LDA run on CaCu2Al [No. 160] finished: DOS within ~0.2 eV of EF = 0.509 states/eV per atom, ⟨vF⟩ = 5.988 10⁵ m/s
r²SCAN run on LaCoIrGe2 [I-4m2], (100) surface, 8.2 Å film finished: DOS within ~0.2 eV of EF = 0.533 states/eV per atom
r2SCAN+D3(BJ)-ATM run on Ti2Rh(001) [No. 139], film 19.4 angstroms in thickness finished: DOS within ~0.2 eV of EF = 0.957 states/eV per atom
PBEsol run on Ti4MoCo3(110) [No. 123], film 10.7 angstroms in thickness finished: DOS within ~0.2 eV of EF = 0.876 states/eV per atom
r²SCAN run on Hf2WSi2(100) [No. 127], film 9.9 angstroms in thickness finished: DOS within ~0.2 eV of EF = 0.670 states/eV per atom
HSE06 run on Hf8Si(100) [No. 139], film 13.9 angstroms in thickness finished: DOS within ~0.2 eV of EF = 0.672 states/eV per atom
r²SCAN run on Mg4La2IrRh(010) [No. 38], film 4.1 angstroms in thickness (remark: doubtful) finished: DOS within ~0.2 eV of EF = 0.613 states/eV per atom
optPBE-vdW run on Co2ZnSn4 [R-3m], (10-11) surface, 10.8 Å film finished: DOS within ~0.2 eV of EF = 0.720 states/eV per atom
r2SCAN+D3(BJ) run on TiSnSSe3 [No. 8], freestanding sheet, 1-layer finished: DOS within ~0.2 eV of EF = 0.185 states/eV per atom
r²SCAN run on HfTiV2N4(11-20) [No. 160], film 6.0 angstroms in thickness finished: DOS within ~0.2 eV of EF = 0.550 states/eV per atom
PBEsol run on Sc4HfN5(010) [No. 71], film 6.7 angstroms in thickness finished: DOS within ~0.2 eV of EF = 0.170 states/eV per atom
WC run on LaRh2Si2 [No. 139] finished: DOS within ~0.2 eV of EF = 0.521 states/eV per atom
r2SCAN+SOC run on MgHfZrZn(110) [No. 99], film 8.7 angstroms in thickness finished: DOS within ~0.2 eV of EF = 0.832 states/eV per atom
vdW-DF2 run on Zr6NO2(001) [No. 58], film 19.4 angstroms in thickness finished: DOS within ~0.2 eV of EF = 0.637 states/eV per atom
LDA run on Ru3Ga2Al [Cmmm], (010) surface, 6.3 Å film finished: DOS within ~0.2 eV of EF = 1.035 states/eV per atom
HSE06 run on Ti5Sb [No. 65] finished: DOS within ~0.2 eV of EF = 0.769 states/eV per atom
HSE06 run on RuIr3(111) [No. 221], film 6.6 angstroms in thickness finished: DOS within ~0.2 eV of EF = 0.828 states/eV per atom
optB88-vdW run on PdAgSn2, (11-20) film, about 10 Å thick finished: DOS within ~0.2 eV of EF = 0.435 states/eV per atom
PBEsol run on WPtNi(110) [No. 107], film 3.8 angstroms in thickness finished: DOS within ~0.2 eV of EF = 1.069 states/eV per atom
HSE06 run on NiAu(001) [No. 129], film 20.8 angstroms in thickness finished: DOS within ~0.2 eV of EF = 0.211 states/eV per atom, spin polarization near EF = -0.78 %, highest spin magnetic moment among all atomic sites = 0.849 Bohr magnetons
HSE06 run on VAu3(100) [No. 129], film 4.7 angstroms in thickness finished: DOS within ~0.2 eV of EF = 0.255 states/eV per atom
LDA run on ZrPt2Se4Te2 [No. 8] finished: DOS within ~0.2 eV of EF = 0.224 states/eV per atom
r²SCAN run on Ni5Si [No. 189] finished: DOS within ~0.2 eV of EF = 1.202 states/eV per atom
r2SCAN+rVV10 run on CrIr2(001) [No. 63], film 4.2 angstroms in thickness finished: DOS within ~0.2 eV of EF = 1.227 states/eV per atom